Computed values

1. Al$_2$Fe$_3$B$_2$ in Cmmm, #65, spin-paired calculation: DFT (r2SCAN) ΔE$_f$ -0.17 eV/atom
2. CrTiTe4 in C2/m: DFT (r2SCAN) cell volume per atom 27.9 A^3/atom
3. Al$_4$CoFe$_3$ in P4/mmm, #123: DFT (r2SCAN) max. atomic moment 2.19 μ_B, saturation magnetisation μ_0M_s 0.00 T, absolute value of the spin polarization at E$_F$ 0.00 %, magnetic energy difference ΔE = E$_{other}$ − E$_{FM}$ (lowest-energy other order) -47 meV per magnetic atom
4. Mo$_2$TaO$_6$ in P4$_2$/mnm, #136: DFT (r2SCAN) shear modulus μ 96 GPa, Young's modulus (Y) 253 GPa
5. Ti$_3$ON in R3c, #161: DFT (r2SCAN) cell volume per atom 11.1 A^3/atom
6. Ta$_2$BaO$_6$ in P$\bar{3}$1m, #162: hybrid DFT (HSE06) calculated bandgap 5.99 eV [experimental value: Ta2BaO6 (orthorhombic): band gap = 4.1 eV]
7. wulfenite (PbMoO4) in I41/a: DFT (r2SCAN) shear modulus μ 26 GPa, Young's modulus (Y) 70 GPa [experimental value: shear modulus = 24 GPa, Young's modulus = 66 GPa]
8. CuAu-ordered Ga2SbAs in P-4m2: DFT (r2SCAN) ΔE$_f$ -0.31 eV/atom
9. Zn$_2$Sb$_2$O$_7$ in C2/c, #15: a learned potential, harmonic, on a structure that the potential relaxed and DFT didn't wavenumber of the lowest-lying q = 0 optical phonon computed with an ML potential (negative for an unstable mode) 62 cm⁻¹, ω$_{max}$(Γ) (MLIP, no LO-TO splitting) 972 cm⁻¹, minimum phonon frequency over cell-doubling q-points with a machine-learned interatomic potential (negative values denote imaginary frequencies) -26 cm⁻¹, largest imaginary phonon frequency from a machine-learning potential (given as negative, 0 if none) -26 cm⁻¹, phonon ω$_{max}$ (MLIP) 1031 cm⁻¹
10. LiAgO in I4/mmm: DFT (r2SCAN) D$_{calc}$ 5.49 g/cm^3, energy relative to competing phases -6 meV per atom, cohesive energy (E$_{coh}$) 3.55 eV/atom
11. Ga$_2$Sr$_3$O$_6$ in I4/mmm, #139: DFT (r2SCAN) bulk modulus 126 GPa
12. Li8Mn3Cr(PO4)6 in P1: r2SCAN+U calculated direct band gap 0.83 eV
13. CdMg$_2$O$_3$ in P$\bar{3}$m1, #164: DD-r2SCANH with spin-orbit coupling calculated bandgap 4.96 eV
14. Cu3Au-type Rh$_3$Hf: derived from ABINIT (r2SCAN) and from the RPA on formation and cohesion (on r2SCAN's orbitals) absolute difference between the RPA and DFT formation energies 0.051 eV/atom
15. InAgI$_4$ in P2/c, #13: r2SCAN+rVV10 magnetization M 0.00 μB/atom
16. Ra$_3$Si$_4$P$_6$ in P2$_1$/m, #11: DFT (r2SCAN) D$_{calc}$ 4.89 g/cm^3, energy relative to competing phases -2 meV per atom, cohesive energy (E$_{coh}$) 4.09 eV/atom
17. calcio-olivine (Ca$_2$SiO$_4$): DFT (r2SCAN) ΔE$_f$ -3.33 eV/atom [experimental value: formation enthalpy = -539 kcal/mol (γ, single crystal, 298 K)]
18. stibioclaudetite (SbAsO$_3$): the RPA on formation and cohesion (on r2SCAN's orbitals) E$_{coh}$ (RPA) 3.99 eV/atom, E$_f$ (RPA) -1.40 eV/atom
19. GaCuSeS in I2$_1$2$_1$2$_1$, #24, (102)-oriented surface: DFT (r2SCAN) surface energy γ 0.52 J m⁻²
20. BiRbS$_2$ in R$\bar{3}$m, #166: r2SCAN+rVV10 ΔE$_f$ -0.93 eV/atom
21. GaMn$_7$N$_2$ in P4/mmm, #123: DFT (r2SCAN) (remark: the magnetic order is undecided) magnetization M 0.99 μB/atom [experimental value: Mn3.5Ga0.5N (alloy, perovskite, Pm-3m): saturation moment per atom = 0.143 μB (0 K)]
22. AcFeO3 in Pm-3m: HSE06 fit to orders, Monte Carlo (remark: classical, and 962 K with the quantum factor) antiferromagnetic ordering temperature T_N by HSE06 total-energy mapping 687 K
23. Rh$_2$ZnO$_4$ in Fd$\bar{3}$m, #227: DFT (r2SCAN) D$_{calc}$ 7.20 g/cm^3, energy relative to competing phases -37 meV per atom, cohesive energy (E$_{coh}$) 4.53 eV/atom
24. Cd$_2$TeSe in P$\bar{4}$m2, #115: an optimally tuned hybrid (PBE-based, with a spin-orbit correction) min. direct gap minus E$_g$ (optimally tuned hybrid DFT) 0.00 eV
25. CdTe: a photovoltaic cell's simulation (drift-diffusion, with HSE06's gap and AMSET on r2SCAN's bands) power conversion efficiency under lamp illumination 15.5 %, FF under lamp light 69 %, short-circuit responsivity under the lamp spectrum 470 mA/W, open-circuit voltage under lamp illumination 0.48 V
26. InScTe$_3$ in R3m, #160: hybrid DFT (HSE06) calculated bandgap 1.22 eV
27. BiPtSc in F$\bar{4}$3m, #216: DFT (r2SCAN) shear modulus μ 48 GPa, Young's modulus (Y) 126 GPa
28. Rb2KScF6 in I4/m: DFT (r2SCAN) ΔE$_f$ -3.57 eV/atom
29. Ca5La3Se8 in R-3m: DFT (r2SCAN) D$_{calc}$ 4.81 g/cm^3, energy relative to competing phases 49 meV per atom, cohesive energy (E$_{coh}$) 4.90 eV/atom, electronic density of states at the Fermi level N(E$_F$) 0.37 per eV per atom
30. In$_2$TeSe in P$\bar{6}$m2, #187: r2SCAN+rVV10 shear modulus μ 14 GPa, Young's modulus (Y) 36 GPa
31. K8Sb2Se in Immm: diffusion Monte Carlo on cohesion (with LDA's fixed nodes) DMC atomization energy per atom 2.08 eV/atom
32. AlInCu$_2$S$_4$ in I$\bar{4}$, #82: hybrid DFT (HSE06) bulk modulus K at the HSE06 level 73.5 GPa, elastic shear modulus μ at the HSE06 level 31 GPa, HSE06 Young's modulus 81 GPa